Calculated properties

BaScCuSe$_3$ (barium scandium copper selenide) (space group Cmcm, orthorhombic), under uniaxial strain of -3% in the [100] direction | GGA-PBEsol | electron effective mass 0.64 m_e
BaCa$_2$ScO$_4$F (space group I4/mcm, tetragonal) | HSE | calculated band gap 5.70 eV
intermetallic ScZr$_2$Cu$_3$Al$_3$ (space group Amm2, orthorhombic) | HISS+SOC | calculated band gap 0.00 eV
Pb$_4$CdS$_2$Se$_3$ (space group R-3m, rhombohedral) | r²SCAN | formation energy -0.68 eV/atom
Ne (space group Fm-3m, cubic) | vdW-DF3-opt2 | volume 19.2 Å³/atom
TiNiSi-type MnCoSi, +2% equibiaxial strain in (001) | PET-OMat-S (machine-learned potential) | energy relative to the unstrained cell 7.712 meV/atom | mean in-plane stress, positive in tension 5.120 GPa
CsBe$_4$Sb$_3$ (cesium beryllium antimonide) (space group P4/mmm, tetragonal) | SevenNet-0 (machine-learned potential) | lowest optical phonon at the zone centre (negative if imaginary) -84.37 cm⁻¹
double perovskite LiLa$_2$NbO$_6$ | r²SCAN | calculated smallest direct gap 4.035 eV
Sb$_3$S$_3$O (space group P6$_3$/m, hexagonal) | SG4 (remark: doubtful) | density of states within about 0.4 eV of the Fermi level 0.274 states/eV per atom
W5Mo7 (space group P2/m), -2% biaxial strain in the (001) plane | GGA-PBEsol | reflectance at 589 nm 60.25 % | extinction coefficient at 589 nm 3.905 | refractive index at 193 nm 1.101 | extinction coefficient at 193 nm 3.487
Gd$_3$Se$_2$F$_4$ (space group I4/mmm, tetragonal) | HSE (remark: doubtful: it includes the strain energy of another functional's geometry) | formation energy -3.19 eV/atom
Ti$_2$W$_2$Co$_2$NiPt (space group Cmmm, orthorhombic), -0.5% equibiaxial strain in (001) | HSE | calculated band gap 0.00 eV
CdRhF$_6$ (cadmium rhodium fluoride) (space group P-31c, trigonal) | MACE-MPA-0 (machine-learned potential) | bulk modulus 29 GPa
Sc$_2$TaNbO$_8$ (scandium tantalum niobium oxide) (space group Pnc2, orthorhombic) | GGA-PBEsol | formation energy -3.16 eV/atom
La3Au2Si4 (space group C2/m) | r²SCAN | elastic Debye temperature 324.5 K
KGdTe$_2$ (potassium gadolinium telluride) (space group R-3m, rhombohedral) | vdW-DF-cx+U | magnetic moment 1.75 μB/atom
W$_2$GePt$_3$ (space group Cm, monoclinic) | PET-OMAD-S (machine-learned potential) | bulk modulus 270 GPa
intermetallic TiTaRe$_2$Mo$_2$ (space group Imm2, orthorhombic), at p = 5 GPa | r²SCAN | volume 16.2 Å³/atom
C$_4$H$_{21}$NO$_6$ (space group P2$_1$/m, monoclinic), at p = 0.5 GPa | DD-r2SCANH | calculated band gap 8.74 eV
Ca$_2$PbBiO$_6$ (calcium lead bismuth oxide) (space group R3, rhombohedral) | GGA-PBEsol | volume 14.5 Å³/atom
CoPtBr$_6$ (cobalt platinum bromide) (space group C2/m, monoclinic), magnetic moments reversed on every other (001) plane | r2SCAN+rVV10 | magnetic moment 0.00 μB/atom
β-GaS (space group P6$_3$/mmc, hexagonal), applied [11-20]–[1-100] shear of +4.5% | LC-ωPBE | calculated smallest direct gap 7.693 eV [lab value: unstrained GaS (hexagonal layered, P63/mmc): smallest direct gap = 3.1 eV]
HfO2 (space group P42/nmc), +0.8% uniaxial strain along [110] | HSE | calculated band gap 6.34 eV [lab value: unstrained HfO2 (phase not stated): band gap = 6.0 eV]
Hg$_2$PoTe (space group P4/mmm, tetragonal), under uniaxial strain of +3% in the [110] direction, other dimensions fixed | HSE12 (remark: doubtful) | energy relative to the unstrained cell 7.054 meV/atom